Simulation summary

According to r²SCAN, interstitial H at the Σ9 (221)[1-10] symmetric tilt grain boundary in fluorite CoSi2 (one solute atom per 1.27 nm²) (remark: not checked against measurements) has an E_seg at the most stable site, relative to a bulk CoSi₂ interstitial site (negative = bound) of -0.69 eV.